Within PBEsol, the (11-20) surface of Be3HgS2Se2 (R3m) (5.5 Å film) is found to have a mean distance to the closest neighbouring atom of 2.156 Å, an extent of the slab's atomic coordinates along the surface normal of 4.821 Å and a min. internuclear distance of 2.022 Å.

Within PBEsol, the (11-20) surface of GaVC2 (R3m) (9.8 Å film) is found to have a mean distance to the closest neighbouring atom of 1.883 Å, an extent of the slab's atomic coordinates along the surface normal of 8.367 Å and a min. internuclear distance of 1.774 Å.